Q: What does r2SCAN give for YRh$_{2}$In$_{2}$ (space group P2$_{1}$/m, monoclinic)?
A: The yttrium 4d density of states at the Fermi energy per eV per yttrium atom is 0.50, the rhodium 4d density of states at the Fermi energy per eV per rhodium atom is 0.53, the indium 5s density of states at the Fermi energy per eV per indium atom is 0.058 and the indium 5p density of states at the Fermi energy per eV per indium atom is 0.43.